Al4MoNb3 in P-1, No. 2 by vdW-DF2 (remark: doubtful: it includes the strain energy of another functional's geometry) => energy relative to the ordered I4mm structure 1.433 meV per atom
PbInTi4N2 in P-6m2, No. 187 by MACE-MPA-0 (machine-learned potential) => atomic volume 15.0 A^3/atom
Hf2Nb5 in I4/mmm by SevenNet-0 (machine-learned potential) => atomic volume 19.4 A^3/atom
AgTiGe2 in P4/nmm, No. 129 by r²SCAN => formation energy -0.20 eV/atom
Sn4CoRuCa2 in Amm2, No. 38 by TASK => electronic density of states near the Fermi level (within about 0.2 eV) 0.448 states/eV per atom
B1 indium(III) nitride, at 1 GPa by MACE-MPA-0 (machine-learned potential) => G_VRH 96.60 GPa, Hill-averaged Young's modulus 245.3 GPa, elastic stiffness coefficient c11 286.1 GPa, elastic stiffness coefficient c12 123.3 GPa, elastic stiffness coefficient c44 108.3 GPa, Poisson's ratio (Voigt–Reuss–Hill average) 0.270
Mo5Nb2 in R-3m, No. 166 by AM05 => electronic density of states near the Fermi level (within about 0.2 eV) 0.496 states/eV per atom
C8H6N2O2S4 in P-1, No. 2 by HSE06+D3(BJ) => formation energy -0.18 eV/atom
cesium monoxide in Pnma, No. 62 by LDA (remark: doubtful: it includes the strain energy of another functional's geometry) => ΔE (vs. R-3m phase) 58.84 meV per atom
TiPbBa2O6 in Fm-3m, No. 225, +3% biaxial strain in the (001) plane, other dimensions held by GLLB-SC (remark: doubtful) => directional harmonic mean hole mass ⟨1/mh*⟩⁻¹ 1.518 m0
RbCs3S2 in P-4m2, No. 115 by r²SCAN => conduction-band effective mass 0.36 m0
C5H5ClIN in P21/m, -2.25% uniaxial strain along [001] by evGW0@PBEsol => computed band gap Eg 4.82 eV